Calculated properties

With HSE06 + SOC, we obtain for In0.875Al0.125As0.375P0.625/InP on InP(001) an electron barrier from the first layer into the second of 0.0113 eV, a hole barrier from the first layer into the second of 0.152 eV, a theoretical first layer's gap of 1.22 eV and a theoretical second layer's gap of 1.38 eV.
With r²SCAN+rVV10 with HSE06 band edges, we obtain for a film of hexagonal SrPd5(11-21) on tetragonal La2O2Te(101) (remark: this method failed a lab check: a barrier's change between two metals on one substrate) an electron barrier of 1.75 eV and a hole barrier of 0.864 eV.
Calculations on I4/mmm TiGa3(101) on P63mc ZnS(10-10) [4H polytype] with r²SCAN+rVV10 with HSE06 band edges (remark: this method failed a lab check: a barrier's change between two metals on one substrate) yield an electron barrier of 1.58 eV and a hole barrier of 1.86 eV.
Calculations on a film of orthorhombic ZrPtGe(100) on stannite Ag2ZnSnS4(110), lattice match 2 with r²SCAN+rVV10 with HSE06 band edges (remark: this method failed a lab check: a barrier's change between two metals on one substrate) yield an electron barrier of -0.00609 eV and a hole barrier of 1.33 eV.
Calculations on cubic LaSe(100) on cubic PbS(100) with r²SCAN+rVV10 yield a shortest distance across of 2.98 Å and an interface dipole of -0.853 eV.
With r²SCAN+rVV10 with HSE06 band edges, we obtain for the zircon-type TaBO4(110)/hexagonal BeO(10-10) heterojunction a valence offset (film less substrate) of -2.15 eV and a conduction offset (film less substrate) of -6.45 eV.
With r²SCAN+rVV10, we obtain for hexagonal Ti(0001) on L12 CuAu3(111) a work of separation of 4.35 J/m², a shortest distance across of 2.76 Å and a contact potential of -0.303 eV.
With r²SCAN+rVV10, we obtain for cubic InAs(110) on hexagonal BaAgP(10-12) a work of separation of 1.11 J/m², a shortest distance across of 2.56 Å and an interface dipole of 1.53 eV.
With r²SCAN+rVV10, we obtain for tetragonal MnGa(001) on tetragonal Bi2OS2(001) (remark: this method failed a lab check: work of separation) a work of separation of 2.21 J/m².
With r²SCAN+rVV10, we obtain for orthorhombic PtGe(001) on cubic TiN(100) a work of separation of 1.27 J/m², a shortest distance across of 2.02 Å and a contact potential of 1.97 eV.
With r²SCAN, we obtain for AlGaAs2(110) with a Zn overlayer an interface energy of 0.740 J/m².
With r²SCAN with hybrid band edges, we obtain for amorphous Hf0.9Al0.1O1.95 on 4H-SiC (remark: a learned potential made the glass) a hole barrier of 2.28 eV.
Calculations on hexagonal TaS2(0001) on rhombohedral NaTlO2(10-14) with r²SCAN+rVV10 (remark: this method failed a lab check: work of separation) yield a work of separation of 0.414 J/m².
Calculations on Im-3m Mo(111) on Fm-3m Co(111) with r²SCAN+rVV10 yield a work of separation of 4.04 J/m², a shortest distance across of 2.45 Å and a contact potential of -1.19 eV.
Calculations on a vertical WTe2/PtTeSe heterostructure of monolayers with r²SCAN+rVV10 with HSE06 band edges yield an electron barrier from the lower sheet into the upper of 0.673 eV.
Calculations on amorphous Ca0.6Sr0.4O1 on GaN with dielectric-dependent PBE0 (remark: a learned potential made the glass) yield a theoretical insulator gap of 4.55 eV.